| crystal | space group | case | functional | net magnetization [μB per atom] |
|---|---|---|---|---|
| NpFe₂Si₂ | #139 | (100) facet, slab thickness = 3.9 Å | LDA | 0.16 |